DFT results

When CH3C(C)NH2 adsorbed on Co/Si-terminated CoSi2(110) is calculated with r²SCAN+rVV10//rev-vdW-DF2 (remark: the same calculation in rev-vdW-DF2 missed its lab check), the E_f [CH₄(g)/NH₃(g)/H₂(g) reference] is 3.15 eV.